First-principles data

The reaction Al-N + NH3 → Al-NH2 + H-N of one molecule with one Al-N bond in amorphous-phase AlN (at one 1.86 Å bond picked for a low transition state, with the attacked Al bonded to 4 N, and the leaving N to 4 Al at angles of 86°, 107° and 162° to the bond) was studied in r2SCAN+rVV10 (remark: not checked against measurements; a learned potential made the glass; other bonds change too; the search is unsure in glasses with a metal), where its energy of the molecule beside the bond before it reacts (relative to the free gas and the empty glass) equals -0.10 eV. Within PBE0-D3(BJ) on r2SCAN+rVV10 geometries, the reaction Si-Si + HF → Si-F + H-Si of one molecule with one Si-Si bond in Si<sub>52</sub>N<sub>56</sub>H<sub>16</sub> model of Si-rich a-SiN:H with 13% hydrogen content (at one 2.56 Å bond picked for a low transition state, with the attacked Si bonded to 1 H, 2 N and 1 Si, and the leaving Si to 1 N and 3 Si at angles of 89°, 118° and 126° to the bond) (remark: not checked against measurements; the glass is a bond-switching model) is found to have an energy of the molecule beside the bond before it reacts (relative to the free gas and the empty glass) of -0.65 eV. Within r2SCAN+rVV10, the reaction Si-O + H2O → Si-OH + H-O of one molecule with one Si-O bond in amorphous SiOC (9 at.% C, no H, modeled as Si<sub>42</sub>C<sub>10</sub>O<sub>64</sub>) (at one 1.61 Å bond picked as typical, with the attacked Si bonded to 4 O, and the leaving O to 2 Si at an angle of 129° to the bond) (remark: not checked against measurements; the glass is a bond-switching model) is found to have an energy of the molecule beside the bond before it reacts (relative to the free gas and the empty glass) of -0.47 eV. Within r2SCAN on r2SCAN+rVV10 geometries, the reaction Si-O + HCl → Si-Cl + H-O of one molecule with one Si-O bond in phosphosilicate glass (P/Si molar ratio 0.125, simulated as Si<sub>32</sub>P<sub>4</sub>O<sub>74</sub>) (at one 1.63 Å bond picked for a low transition state, with the attacked Si bonded to 4 O, and the leaving O to 2 Si at an angle of 137° to the bond) (remark: not checked against measurements; the glass is a bond-switching model) is found to have an energy of the molecule beside the bond before it reacts (relative to the free gas and the empty glass) of -0.17 eV. The reaction Si-O + HF → Si-F + H-O of one molecule with one Si-O bond in porous OSG (SiCOH) with CH3/Si = 2/3 (Si<sub>27</sub>C<sub>18</sub>O<sub>45</sub>H<sub>54</sub> cell) (at one 1.62 Å bond picked as typical, with the attacked Si bonded to 3 O and 1 C, and the leaving O to 2 Si at an angle of 139° to the bond) was studied in PBE0-D3(BJ) on r2SCAN+rVV10 geometries (remark: not checked against measurements; the glass is a bond-switching model), where its energy of the molecule beside the bond before it reacts (relative to the free gas and the empty glass) equals -0.46 eV. The reaction Si-O + H2 → Si-H + H-O of one molecule with one Si-O bond in low-k organosilicate glass (SiCOH) with a 1:1 CH3:Si ratio (Si<sub>22</sub>C<sub>22</sub>O<sub>33</sub>H<sub>66</sub> supercell) (at one 1.63 Å bond picked as typical, with the attacked Si bonded to 3 O and 1 C, and the leaving O to 2 Si at an angle of 148° to the bond) was studied in r2SCAN on r2SCAN+rVV10 geometries (remark: not checked against measurements; the glass is a bond-switching model), where its energy of the molecule beside the bond before it reacts (relative to the free gas and the empty glass) equals 0.09 eV. Within PBE0-D3(BJ) on r2SCAN+rVV10 geometries, the reaction B-O + H2O → B-OH + H-O of one molecule with one B-O bond in borophosphosilicate glass with three B and two P to 14 Si (modelled as Si28B6P4O75) (at one 1.35 Å bond picked as typical, with the attacked B bonded to 3 O, and the leaving O to 1 B and 1 Si at an angle of 142° to the bond) (remark: not checked against measurements; the glass is a bond-switching model) is found to have an energy of the molecule beside the bond before it reacts (relative to the free gas and the empty glass) of -0.44 eV. Within rev-vdW-DF2 on r2SCAN+rVV10 geometries, the reaction Ti-O + NH3 → Ti-NH2 + H-O of one molecule with one Ti-O bond in amorphous-phase TiO<sub>2</sub> (at one 1.82 Å bond picked as typical, with the attacked Ti bonded to 5 O, and the leaving O to 2 Ti at an angle of 146° to the bond) (remark: not checked against measurements; a learned potential made the glass; other bonds change too; the search is unsure in glasses with a metal) is found to have an energy of the molecule beside the bond before it reacts (relative to the free gas and the empty glass) of 1.13 eV. Within PBE0-D3(BJ) on r2SCAN+rVV10 geometries, the reaction Si-H + H2O → Si-OH + H2 of one molecule with one Si-H bond in hydrogenated amorphous silicon nitride (SiN:H) with 20% H (modelled as Si44N62H26) (at one 1.48 Å bond picked for a low product, with the attacked Si bonded to 1 H and 3 N, and the leaving H to 1 Si) (remark: not checked against measurements; the glass is a bond-switching model) is found to have an energy of the molecule beside the bond before it reacts (relative to the free gas and the empty glass) of -0.67 eV. The reaction Si-O + NH3 → Si-NH2 + H-O of one molecule with one Si-O bond in H-containing amorphous SiOCN (11 at.% H, simulated as Si<sub>40</sub>O<sub>40</sub>N<sub>18</sub>C<sub>10</sub>H<sub>14</sub>) (at one 1.63 Å bond picked as typical, with the attacked Si bonded to 1 O, 2 N and 1 C, and the leaving O to 2 Si at an angle of 114° to the bond) was studied in r2SCAN on r2SCAN+rVV10 geometries (remark: not checked against measurements; the glass is a bond-switching model), where its energy of the molecule beside the bond before it reacts (relative to the free gas and the empty glass) equals -0.51 eV. The reaction Si-O + HF → Si-F + H-O of one molecule with one Si-O bond in standard-density a-SiO<sub>2</sub> network prepared by the bond-switch technique (at one 1.61 Å bond picked as typical, with the attacked Si bonded to 4 O, and the leaving O to 2 Si at an angle of 141° to the bond) was studied in PBE0-D3(BJ) on r2SCAN+rVV10 geometries (remark: not checked against measurements; the glass is a bond-switching model), where its energy of the molecule beside the bond before it reacts (relative to the free gas and the empty glass) equals -0.22 eV. Within rev-vdW-DF2 on r2SCAN+rVV10 geometries, the reaction Hf-O + H2O → Hf-OH + H-O of one molecule with one Hf-O bond in amorphous-phase HfSiO<sub>4</sub> (at one 2.01 Å bond picked for a low transition state, with the attacked Hf bonded to 6 O, and the leaving O to 1 Si and 1 Hf at an angle of 103° to the bond) (remark: not checked against measurements; a learned potential made the glass; other bonds change too; the search is unsure in glasses with a metal) is found to have an energy of the molecule beside the bond before it reacts (relative to the free gas and the empty glass) of -0.70 eV. Within rev-vdW-DF2 on r2SCAN+rVV10 geometries, the reaction B-C + H2 → B-H + H-C of one molecule with one B-C bond in H-containing amorphous SiBCN (8 at.% H, simulated as Si<sub>28</sub>B<sub>24</sub>N<sub>54</sub>C<sub>8</sub>H<sub>10</sub>) (at one 1.64 Å bond picked for a low transition state, with the attacked B bonded to 1 N and 2 C, and the leaving C to 2 B and 2 Si at angles of 91°, 117° and 121° to the bond) (remark: not checked against measurements; the glass is a bond-switching model; this glass's gap and easiest reactions may be those of defects) is found to have an energy of the molecule beside the bond before it reacts (relative to the free gas and the empty glass) of -0.19 eV. Within rev-vdW-DF2 on r2SCAN+rVV10 geometries, the reaction Al-O + H2 → Al-H + H-O of one molecule with one Al-O bond in amorphous-phase Al<sub>2</sub>O<sub>3</sub> (at one 1.83 Å bond picked for a low transition state and for a low product, with the attacked Al bonded to 5 O, and the leaving O to 3 Al at angles of 118° and 148° to the bond) (remark: not checked against measurements; a learned potential made the glass; other bonds change too; the search is unsure in glasses with a metal; includes a lasting rearrangement of the glass) is found to have an energy of the molecule beside the bond before it reacts (relative to the free gas and the empty glass) of 0.31 eV. Within r2SCAN+rVV10, the reaction Si-F + H2 → Si-H + HF of one molecule with one Si-F bond in F-doped silicon oxide (SiOF) with 7 at.% F (amorphous Si<sub>36</sub>F<sub>8</sub>O<sub>68</sub> model) (at one 1.59 Å bond picked as typical, with the attacked Si bonded to 1 F and 3 O, and the leaving F to 1 Si) (remark: not checked against measurements; the glass is a bond-switching model) is found to have an energy of the molecule beside the bond before it reacts (relative to the free gas and the empty glass) of -0.10 eV. The reaction Al-O + H2O → Al-OH + H-O of one molecule with one Al-O bond in amorphous-phase MgAl<sub>2</sub>O<sub>4</sub> (at one 1.91 Å bond picked as typical, with the attacked Al bonded to 6 O, and the leaving O to 3 Al and 1 Mg at angles of 91°, 95° and 166° to the bond) was studied in rev-vdW-DF2 on r2SCAN+rVV10 geometries (remark: not checked against measurements; a learned potential made the glass; other bonds change too; the search is unsure in glasses with a metal), where its energy of the molecule beside the bond before it reacts (relative to the free gas and the empty glass) equals -0.32 eV. The reaction Si-O + H2O → Si-OH + H-O of one molecule with one Si-O bond in organosilicate glass (SiCOH) with CH2 as a quarter of its bridges (modelled as Si32C16O48H32) (at one 1.64 Å bond picked as typical, with the attacked Si bonded to 2 O and 2 C, and the leaving O to 2 Si at an angle of 131° to the bond) was studied in rev-vdW-DF2 on r2SCAN+rVV10 geometries (remark: not checked against measurements; the glass is a bond-switching model), where its energy of the molecule beside the bond before it reacts (relative to the free gas and the empty glass) equals -0.52 eV. Within r2SCAN on r2SCAN+rVV10 geometries, the reaction Si-N + H2S → Si-SH + H-N of one molecule with one Si-N bond in amorphous SiCN:H with a hydrogen content of 39 at.% (simulation cell Si<sub>36</sub>N<sub>22</sub>C<sub>28</sub>H<sub>54</sub>) (at one 1.73 Å bond picked as typical, with the attacked Si bonded to 2 N and 2 C, and the leaving N to 1 H and 2 Si at angles of 121° and 123° to the bond) (remark: not checked against measurements; the glass is a bond-switching model) is found to have an energy of the molecule beside the bond before it reacts (relative to the free gas and the empty glass) of -0.01 eV. The reaction Si-O + H2 → Si-H + H-O of one molecule with one Si-O bond in a-SiO<sub>2</sub> with OH:Si = 1:6 (Si<sub>36</sub>O<sub>75</sub>H<sub>6</sub> cell) (at one 1.64 Å bond picked for a low transition state, with the attacked Si bonded to 4 O, and the leaving O to 2 Si at an angle of 120° to the bond) was studied in r2SCAN on r2SCAN+rVV10 geometries (remark: not checked against measurements; the glass is a bond-switching model), where its energy of the molecule beside the bond before it reacts (relative to the free gas and the empty glass) equals -0.04 eV. Within rev-vdW-DF2 on r2SCAN+rVV10 geometries, the reaction Na-O + H2O → Na-OH + H-O of one molecule with one Na-O bond in amorphous-phase Na<sub>2</sub>Si<sub>2</sub>O<sub>5</sub> (at one 2.23 Å bond picked as typical, with the attacked Na bonded to 5 O, and the leaving O to 1 Si and 3 Na at angles of 97°, 97° and 134° to the bond) (remark: not checked against measurements; a learned potential made the glass; other bonds change too; the search is unsure in glasses with a metal) is found to have an energy of the molecule beside the bond before it reacts (relative to the free gas and the empty glass) of -0.82 eV. The reaction Si-O + H2 → Si-H + H-O of one molecule with one Si-O bond in amorphous-phase Si<sub>2</sub>N<sub>2</sub>O (at one 1.6 Å bond picked as typical, with the attacked Si bonded to 3 O and 1 N, and the leaving O to 2 Si at an angle of 145° to the bond) was studied in r2SCAN+rVV10 (remark: not checked against measurements; a learned potential made the glass), where its energy of the molecule beside the bond before it reacts (relative to the free gas and the empty glass) equals -0.07 eV. The reaction Si-C + NH3 → Si-NH2 + H-C of one molecule with one Si-C bond in hydrogenated amorphous silicon carbonitride (SiCN:H) with 21% H (modelled as Si46N32C26H28) (at one 1.92 Å bond picked for a low transition state, with the attacked Si bonded to 1 H, 1 N and 2 C, and the leaving C to 1 H and 3 Si at angles of 97°, 112° and 133° to the bond) was studied in rev-vdW-DF2 on r2SCAN+rVV10 geometries (remark: not checked against measurements; the glass is a bond-switching model; this glass's gap and easiest reactions may be those of defects), where its energy of the molecule beside the bond before it reacts (relative to the free gas and the empty glass) equals -0.42 eV. The reaction Si-N + NH3 → Si-NH2 + H-N of one molecule with one Si-N bond in amorphous Si3N4 (at one 1.74 Å bond picked as typical, with the attacked Si bonded to 4 N, and the leaving N to 3 Si at angles of 118° and 124° to the bond) was studied in r2SCAN on r2SCAN+rVV10 geometries (remark: not checked against measurements; a learned potential made the glass; other bonds change too), where its energy of the molecule beside the bond before it reacts (relative to the free gas and the empty glass) equals 1.94 eV. Within rev-vdW-DF2 on r2SCAN+rVV10 geometries, the reaction B-O + NH3 → B-NH2 + H-O of one molecule with one B-O bond in Si<sub>30</sub>B<sub>8</sub>O<sub>72</sub> model of borosilicate glass with four B for every 15 Si (at one 1.36 Å bond picked for a low transition state, with the attacked B bonded to 3 O, and the leaving O to 1 B and 1 Si at an angle of 141° to the bond) (remark: not checked against measurements; the glass is a bond-switching model) is found to have an energy of the molecule beside the bond before it reacts (relative to the free gas and the empty glass) of -0.98 eV.